DFT results

An O atom (of a hydroxyl; neighbours Ga at 1.96 Å (which has 5 O), Zn at 1.98 Å (4 O); H at 0.968 Å; 0.97 Å from the defect) at interstitial H (charge -1; as a hydroxyl; nearest metals Ga at 2.4 Å, Zn at 2.5 Å, Ga at 3.1 Å, Ga at 3.6 Å and Zn at 3.6 Å) in amorphous InGaZnO4 of low density (5.24 g/cm³) was studied in r2SCAN ΔSCF (remark: a learned potential made the glass; it may ionize in a larger cell; metals trap two of the electrons, and in HSE06 such forms are almost never as stable as charge +1; includes a lasting rearrangement of the glass; without the cell's charged background, about 0.2 eV higher per unit of positive charge), where its ΔBE(O 1s) relative to the O mean in the defect-free film equals 1.11 eV. Within r2SCAN ΔSCF on r2SCAN+rVV10 geometries, an O atom (in C4H10AlO4; bonded to 2 O) of the adsorbed product of the step O-AlMe(OiPr)* + O3 → O-AlMe(OCMe2-OOOH)* (earlier: AlMe2(OiPr) monomer binds at O-H and loses Me as CH4) on α-cristobalite SiO2(101) with 4.9 single silanols per nm² (coverage 0.61 per nm²) (remark: not checked against measurements; the product may have lower forms; less sure, as electrons probably drifted into a level that the hole pulls down) is found to have a core-level O 1s binding-energy shift (relative to O bonded to 2 O in gaseous O3) of -7.01 eV and a final-state (screening) part of the O 1s shift (relative to O bonded to 2 O in gaseous O3) of -2.06 eV. Within r2SCAN ΔSCF on r2SCAN+rVV10 geometries, an O atom (in C2HF3O2; bonded to C, and to Si of the surface) of reacted CF3COOH (inserted into a surface Si-Si bond) on Si(100)-(2×1) with the dangling bond of every dimer atom saturated by one H (surface concentration Γ = 0.85 nm⁻²) (remark: not checked against measurements; other products may be lower) is found to have an O 1s binding energy minus that of O bonded to C in gaseous CF3COOH of -2.69 eV, an O 1s XPS shift due to initial-state effects, relative to C-bound O in CF3COOH vapor of -0.09 eV and an O 1s core-level shift minus its initial-state part, relative to O bonded to C in gas-phase CF3COOH of -2.60 eV. Ta_Zn in wurtzite zinc monoxide in P63mc, No. 186 (charge +3, atom: O with 1 Ta at 1.90 Å and 3 Zn at 2.08 to 2.21 Å, 1.9 Å from the defect) was studied in PBEsol ΔSCF on r2SCAN geometries (remark: such values missed their lab check), where its binding-energy shift of the O 1s photoemission peak from its position in the defect-free material equals 2.02 eV. Li_Hf in m-hafnium(IV) oxide (charge -3, atom: O with 2 Hf at 1.96 to 2.03 Å and 1 Li at 2.01 Å, 2.0 Å from the defect) was studied in PBEsol ΔSCF on r2SCAN geometries (remark: such values missed their lab check), where its ΔE_B(O 1s) relative to the same site in the perfect lattice equals -1.32 eV and its O 1s core-level shift with respect to the site-averaged pristine bulk value equals -1.56 eV.